{"formula": "intermetallic KMg4Bi3", "sg": "No. 123", "xc": "PET-MAD-S 1.6+D3(BJ) (machine-learned potential)", "lowest optical phonon at the zone centre (negative if imaginary) [cm⁻¹]": 46.48, "mean lattice thermal conductivity at 300 K [W/(m K)]": 2.019, "lattice thermal conductivity across the c axis at 300 K [W/(m K)]": 2.711, "lattice thermal conductivity along the c axis at 300 K [W/(m K)]": 0.635, "mean lattice thermal conductivity at 300 K with a single isotope of each element [W/(m K)]": 2.103}
{"formula": "MoGeSi", "sg": "No. 22", "xc": "TM", "volume [Å³/atom]": 14.0}